Simulation summary

compound	symmetry	case	theory	remark	ω_max(Γ) [cm⁻¹]
Sn2Ge3C	#156	+1.2% biaxial strain in the (10-10) plane	MACE-MPA-0 (machine-learned potential)	without LO-TO splitting	456